Simulation summary

Calculations on a Zr atom (in C9H24N3Zr; bonded to 3 N, and to 3 O of the surface) of the adsorbed product of the step O-H* + Zr(NEtMe)4 → O-Zr(NEtMe)3* + HNEtMe on hydroxylated (001) surface of monoclinic ZrO2 with 7.5 bridging OH groups per nm² (θ = 0.93 nm⁻²) with r2SCAN ΔSCF on r2SCAN+rVV10 geometries (remark: its lab check passed, but had no case like this; its calibration, in a metal, may not carry over; the product may have lower forms; less sure for a transition metal in a compound) yield a binding energy E_b of the zirconium 3d5/2 level with respect to the vacuum level of the surface without adsorbates (calibrated to one measured line) of 185.68 eV.